Calculated properties

r2SCAN+rVV10 run on D022 vanadium trialuminide finished: shear modulus = 112 GPa, Young's modulus = 263 GPa